Computed values

Task: estimate the r²SCAN ΔSCF result for Ca on Y's site next to Hf on Y's site in cubic Y2O3 [Ia-3] (charge 0, on the Y site with 6 O at 2.25 to 2.33 Å and the Y site with 6 O at 2.28 Å, atom: O with 1 Hf at 2.05 Å, 2 Y at 2.28 to 2.37 Å and 1 Ca at 2.46 Å, 2.1 Å from the defect) (remark: such values missed their lab check).
Answer: core-level O 1s binding-energy shift (relative to the perfect crystal) 0.17 eV, initial-state part of the O 1s shift (relative to the perfect crystal) 0.17 eV and final-state (screening) part of the O 1s shift (relative to the perfect crystal) 0.00 eV

Task: estimate the r²SCAN ΔSCF on r²SCAN+rVV10 geometries result for an O atom (bonded to C, and to Ti of the surface) of intact adsorbed CF3COOH on bare anatase TiO2(101) (coverage 0.86 per nm²) (remark: not checked against measurements).
Answer: core-level O 1s binding-energy shift (relative to O bonded to C in gaseous CF3COOH) -1.21 eV, initial-state part of the O 1s shift (relative to O bonded to C in gaseous CF3COOH) 0.57 eV and final-state (screening) part of the O 1s shift (relative to O bonded to C in gaseous CF3COOH) -1.78 eV

Task: estimate the r²SCAN ΔSCF result for the O atom (of those within 4 Å) whose 1s level changes most at interstitial H (charge -1) in amorphous Ga-Zn oxide (Ga:Zn = 1:2) (remark: not checked against measurements; a learned potential made the glass; without the cell's charged background, about 0.2 eV higher per unit of positive charge; some sites include a lasting rearrangement of the glass; most sites probably have a lower form).
Answer: core-level O 1s binding-energy shift (relative to its element's mean in the defect-free film, mean over the 5 sites where it's bonded to 4 Zn) -0.68 eV

Q: What does r²SCAN ΔSCF on HSE06 geometries give for an O atom (bonded to 1 Si at 1.60 Å and 1 Hf at 2.03 Å with an angle of 100°; 4.4 Å from the defect's centre; 0.7 Å into the amorphous SiO2 from the interface) at an O vacancy (charge 0; 0.6 Å into the amorphous SiO2 from the interface) in a stack of (100)-oriented orthorhombic Hf<sub>0.5</sub>Zr<sub>0.5</sub>O<sub>2</sub> on amorphous SiO<sub>2</sub> (remark: atoms' shifts narrowly missed their lab check; one small model of the interface; the alloy is an ordered stand-in; includes a wider rearrangement of the stack)?
A: The core-level O 1s binding-energy shift (relative to the same atom without the defect) is 0.00 eV.